Simulation summary

formula  system  theory  remark  segregation energy relative to a substitutional site in bulk MoSi₂ (negative = favorable segregation) [eV]
P substituting for Mo at the (114)[1-10] symmetric tilt grain boundary in C11b MoSi2  substituting for Mo on the boundary plane, one solute atom per 0.81 nm²  r²SCAN  not checked against measurements; the solute relaxes over 1 Å off that site  -2.23